(100) TiTaSi2 surface in Immm, #71, 5.3 Å film | DFT (PBE) | density of states within about 0.2 eV of the Fermi level: 0.789 states/eV per atom